Calculated properties

Within HSE06 on r2SCAN geometries, an O atom (bonded to 1 In, 1 Ga and 2 Zn; 3.17 Å from the defect) at an O vacancy (charge +2; the missing O was bonded to 2 In, 1 Ga and 1 Zn; nearest metals Zn at 2.2 Å, In at 2.5 Å, In at 2.6 Å, Ga at 3.0 Å and Ga at 3.3 Å) in low-density a-InGaZnO4 (ρ = 5.53 g/cm³) (remark: such values missed their lab check; a learned potential made the glass; includes a lasting rearrangement of the glass; the sign means little, as η is near 1) is found to have a ¹⁷O C_Q of 0.96 MHz.
An O atom (bonded to 1 In, 1 Ga and 2 Zn; 3.36 Å from the defect) at an O vacancy (charge +2; the missing O was bonded to 3 In and 1 Zn; nearest metals In at 2.4 Å, In at 2.4 Å, In at 2.5 Å, Zn at 2.5 Å and Zn at 3.2 Å) in amorphous oxide with a metal composition of In:Ga:Zn = 4:1:1 was studied in HSE06 on r2SCAN geometries (remark: such values missed their lab check; a learned potential made the glass), where its ¹⁷O C_Q equals 2.15 MHz.
An O atom (bonded to 1 In and 2 Ga; 3.69 Å from the defect) at interstitial H (charge +1; as a hydroxyl; nearest metals Zn at 2.3 Å, Zn at 2.4 Å, In at 2.6 Å, In at 2.6 Å and In at 2.8 Å) in amorphous oxide with a metal composition of In:Ga:Zn = 3:1:2 was studied in LAK on r2SCAN geometries (remark: such values missed their lab check; a learned potential made the glass), where its ¹⁷O C_Q equals 4.84 MHz.
An O atom (bonded to 1 In, 1 Ga and 2 Zn at 1.87 to 2.36 Å) in amorphous oxide with a metal composition of In:Ga:Zn = 1:3:6 (no defects, quench #3) was studied in r2SCAN with semicore states (remark: such values missed their lab check; a learned potential made the glass), where its ¹⁷O C_Q equals -3.21 MHz.
Within r2SCAN with semicore states, an O atom (bonded to 2 In and 1 Ga at 1.83 to 2.24 Å) in amorphous ternary oxide containing indium and gallium in a mole ratio of 1 to 1 (no defects, quench #4) (remark: such values missed their lab check; a learned potential made the glass) is found to have a ¹⁷O C_Q of 3.77 MHz.
An O atom (bonded to 4 Zn at 1.93 to 1.99 Å) in amorphous In-Zn oxide (In:Zn = 1:5) (defect-free, quenched sample 2) was studied in r2SCAN with semicore states (remark: such values missed their lab check; a learned potential made the glass), where its ¹⁷O C_Q equals 1.57 MHz.
Within HSE06 on r2SCAN geometries, an O atom (bonded to 1 In and 2 Ga at 1.83 to 2.24 Å) in amorphous oxide with a metal composition of In:Ga:Zn = 2:3:1 (no defects, quench #2) (remark: such values missed their lab check; a learned potential made the glass) is found to have a ¹⁷O C_Q of 5.99 MHz.
Within LAK on r2SCAN geometries, an O atom (bonded to 2 In and 1 Ga; 3.18 Å from the defect) at an O vacancy (charge +2; the missing O was bonded to 1 In, 1 Ga and 1 Zn; nearest metals Ga at 2.1 Å, Zn at 2.1 Å, In at 2.3 Å, In at 3.7 Å and In at 3.8 Å) in amorphous oxide with a metal composition of In:Ga:Zn = 2:1:1 (remark: such values missed their lab check; a learned potential made the glass) is found to have a ¹⁷O C_Q of 5.28 MHz.
Within HSE06 on r2SCAN geometries, an O atom (bonded to 3 In and 1 Zn; 2.85 Å from the defect) at an O vacancy (charge 0; the missing O was bonded to 3 In and 1 Ga; nearest metals Ga at 1.6 Å, In at 1.8 Å, In at 2.4 Å, In at 2.7 Å and In at 3.4 Å) in amorphous oxide with a metal composition of In:Ga:Zn = 3:1:1 (remark: such values missed their lab check; a learned potential made the glass) is found to have a ¹⁷O C_Q of 2.24 MHz.
Within HSE06 on r2SCAN geometries, an O atom (bonded to 2 In, 1 Ga and 1 Zn; 2.83 Å from the defect) at an O vacancy (charge +2; the missing O was bonded to 4 In; nearest metals In at 2.3 Å, In at 2.3 Å, In at 2.6 Å, In at 2.6 Å and In at 3.3 Å) in amorphous oxide with a metal composition of In:Ga:Zn = 4:2:3 (remark: such values missed their lab check; a learned potential made the glass; the sign means little, as η is near 1) is found to have a ¹⁷O C_Q of -3.16 MHz.
An O atom (bonded to 3 In; 2.99 Å from the defect) at interstitial H (charge -1; as H on metal; nearest metals Zn at 1.7 Å, In at 1.8 Å, Zn at 2.6 Å, Zn at 3.1 Å and Ga at 3.2 Å) in amorphous oxide with a metal composition of In:Ga:Zn = 5:1:3 was studied in HSE06 on r2SCAN geometries (remark: such values missed their lab check; a learned potential made the glass; usually not the lowest form at this charge), where its ¹⁷O C_Q equals 5.33 MHz.
Within DFT-r2SCAN, an O atom (bonded to 3 In and 1 Ga; 2.40 Å from the defect) at interstitial H (charge -1; as H on metal; nearest metals In at 1.9 Å, In at 2.0 Å, In at 2.4 Å, Ga at 2.7 Å and Ga at 3.2 Å) in amorphous ternary oxide containing indium and gallium in a mole ratio of 2 to 1 (remark: such values missed their lab check; a learned potential made the glass; usually not the lowest form at this charge) is found to have a ¹⁷O C_Q of -2.04 MHz and a quadrupolar asymmetry parameter ηQ of 0.58.
An O atom (bonded to 1 In, 1 Ga and 1 Zn; to 1 In, 2 Ga and 1 Zn without the defect; 3.97 Å from the defect) at interstitial H (charge -1; as a hydroxyl; nearest metals Ga at 2.4 Å, Zn at 2.5 Å, Zn at 2.6 Å, Ga at 2.8 Å and Ga at 3.0 Å) in amorphous oxide with a metal composition of In:Ga:Zn = 1:1:4 was studied in DFT-r2SCAN (remark: such values missed their lab check; a learned potential made the glass; it may ionize in a larger cell; metals trap two of the electrons, and in HSE06 such forms are almost never as stable as charge +1), where its ¹⁷O C_Q equals 3.78 MHz and its quadrupolar asymmetry parameter ηQ equals 0.25.
An O atom (bonded to 3 In; to 4 In without the defect; 3.28 Å from the defect) at an O vacancy (charge +2; the missing O was bonded to 4 In; nearest metals In at 2.0 Å, In at 2.2 Å, In at 2.3 Å, In at 3.0 Å and Ga at 3.2 Å) in amorphous In-Ga oxide (In:Ga = 3:1) was studied in DFT-r2SCAN (remark: such values missed their lab check; a learned potential made the glass), where its ¹⁷O C_Q equals 4.13 MHz and its quadrupolar asymmetry parameter ηQ equals 0.23.
Within LAK on r2SCAN geometries, an O atom (bonded to 2 In, 1 Ga and 1 Zn; 3.29 Å from the defect) at an O vacancy (charge 0; the missing O was bonded to 2 In and 2 Ga; nearest metals In at 1.9 Å, Ga at 2.2 Å, In at 2.3 Å, Ga at 2.4 Å and In at 2.9 Å) in amorphous In-Ga-Zn oxide (In:Ga:Zn = 3:2:1) (remark: such values missed their lab check; a learned potential made the glass) is found to have a ¹⁷O C_Q of -3.31 MHz.
Within DFT-r2SCAN, an O atom (bonded to 2 In and 2 Zn; 3.09 Å from the defect) at an O vacancy holding one H (charge +1; as H on metal; the missing O was bonded to 2 In and 2 Zn; nearest metals In at 2.1 Å, Zn at 2.2 Å, Zn at 2.6 Å, In at 2.6 Å and Zn at 3.3 Å) in amorphous ternary oxide containing indium and zinc in a mole ratio of 2 to 1 (remark: such values missed their lab check; a learned potential made the glass) is found to have a ¹⁷O C_Q of -2.05 MHz and a quadrupolar asymmetry parameter ηQ of 0.84.
Within LAK on r2SCAN geometries, an O atom (bonded to 1 In, 2 Ga and 1 Zn; 2.97 Å from the defect) at interstitial H (charge -1; as a hydroxyl; nearest metals Zn at 2.4 Å, In at 2.7 Å, In at 2.8 Å, Ga at 2.9 Å and In at 3.1 Å) in amorphous oxide with a metal composition of In:Ga:Zn = 2:2:1 (remark: such values missed their lab check; a learned potential made the glass; metals trap two of the electrons, and in HSE06 such forms are almost never as stable as charge +1) is found to have a ¹⁷O C_Q of -2.46 MHz.
An O atom (bonded to 3 In; 3.79 Å from the defect) at an O vacancy (charge 0; the missing O was bonded to 3 In; nearest metals In at 1.7 Å, In at 2.0 Å, In at 2.6 Å, In at 3.8 Å and In at 3.8 Å) in amorphous In2O3 was studied in LAK on r2SCAN geometries (remark: such values missed their lab check; a learned potential made the glass; it may ionize in a larger cell), where its ¹⁷O C_Q equals 3.33 MHz.
Within HSE06 on r2SCAN geometries, an O atom (bonded to 1 Ga and 2 Zn at 1.86 to 1.91 Å) in amorphous oxide with a metal composition of In:Ga:Zn = 1:3:2 (no defects, quench #4) (remark: such values missed their lab check; a learned potential made the glass) is found to have a ¹⁷O C_Q of 4.64 MHz.
An O atom (bonded to 3 In; 3.90 Å from the defect) at an O vacancy holding one H (charge +1; as H on metal; the missing O was bonded to 3 In; nearest metals In at 2.0 Å, In at 2.3 Å, In at 2.4 Å, In at 3.1 Å and In at 3.6 Å) in amorphous oxide with a metal composition of In:Ga:Zn = 10:1:1 was studied in LAK on r2SCAN geometries (remark: such values missed their lab check; a learned potential made the glass), where its ¹⁷O C_Q equals 4.91 MHz.
An O atom (bonded to 3 Ga; 3.97 Å from the defect) at an O vacancy holding two H (charge 0; as two H on metals; the missing O was bonded to 3 Ga; nearest metals Ga at 1.7 Å, Ga at 1.9 Å, Ga at 2.1 Å, Ga at 2.9 Å and Ga at 3.2 Å) in amorphous Ga2O3 was studied in LAK on r2SCAN geometries (remark: such values missed their lab check; a learned potential made the glass), where its ¹⁷O C_Q equals 5.68 MHz.
Within LAK on r2SCAN geometries, an O atom (bonded to 2 In and 1 Ga; 2.78 Å from the defect) at interstitial H (charge -1; as H on metal; nearest metals In at 1.9 Å, In at 2.0 Å, Zn at 2.8 Å, In at 2.9 Å and Ga at 3.2 Å) in amorphous oxide with a metal composition of In:Ga:Zn = 1:4:1 (remark: such values missed their lab check; a learned potential made the glass; usually not the lowest form at this charge) is found to have a ¹⁷O C_Q of 4.66 MHz.
An O atom (bonded to 1 In, 1 Ga and 1 Zn; 3.85 Å from the defect) at an O vacancy holding two H (charge 0; as two H on metals; the missing O was bonded to 2 In and 1 Ga; nearest metals Ga at 1.8 Å, In at 2.1 Å, Zn at 3.0 Å, In at 3.2 Å and Zn at 3.4 Å) in amorphous In-Ga-Zn oxide (In:Ga:Zn = 5:1:6) was studied in LAK on r2SCAN geometries (remark: such values missed their lab check; a learned potential made the glass; includes a lasting rearrangement of the glass), where its ¹⁷O C_Q equals -4.54 MHz.
An O atom (bonded to 3 In and 1 Ga at 2.11 to 2.31 Å) in amorphous ternary oxide containing indium and gallium in a mole ratio of 1 to 2 (no defects, quench #2) was studied in HSE06 on r2SCAN geometries (remark: such values missed their lab check; a learned potential made the glass), where its ¹⁷O C_Q equals -2.37 MHz.
An O atom (bonded to 3 In and 1 Zn; 2.79 Å from the defect) at an O vacancy (charge +2; the missing O was bonded to 4 In; nearest metals In at 2.3 Å, In at 2.3 Å, In at 2.3 Å, In at 2.5 Å and In at 3.3 Å) in amorphous ternary oxide containing indium and zinc in a mole ratio of 1 to 1 was studied in LAK on r2SCAN geometries (remark: such values missed their lab check; a learned potential made the glass; the structure isn't a minimum in HSE06; includes a lasting rearrangement of the glass), where its ¹⁷O C_Q equals 2.52 MHz.
Within HSE06 on r2SCAN geometries, an O atom (bonded to 2 In, 1 Ga and 1 Zn at 1.95 to 2.28 Å) in amorphous oxide with a metal composition of In:Ga:Zn = 1:2:1 (no defects, quench #4) (remark: such values missed their lab check; a learned potential made the glass) is found to have a ¹⁷O C_Q of 2.66 MHz.
Within HSE06 on r2SCAN geometries, an O atom (bonded to 4 Zn; 2.81 Å from the defect) at interstitial H (charge +1; as a hydroxyl; nearest metals Zn at 2.5 Å, Zn at 2.5 Å, Zn at 2.5 Å, Zn at 2.9 Å and Ga at 2.9 Å) in amorphous Ga-Zn oxide (Ga:Zn = 1:2) (remark: such values missed their lab check; a learned potential made the glass; the sign means little, as η is near 1) is found to have a ¹⁷O C_Q of -2.20 MHz.
An O atom (bonded to 2 Ga and 1 Zn; 4.00 Å from the defect) at interstitial H (charge -1; as a hydroxyl; nearest metals Zn at 2.4 Å, Zn at 2.5 Å, Zn at 2.6 Å, Zn at 2.8 Å and Ga at 2.8 Å) in amorphous ternary oxide containing gallium and zinc in a mole ratio of 2 to 1 was studied in HSE06 on r2SCAN geometries (remark: such values missed their lab check; a learned potential made the glass; metals trap two of the electrons, and in HSE06 such forms are almost never as stable as charge +1; includes a lasting rearrangement of the glass), where its ¹⁷O C_Q equals 5.52 MHz.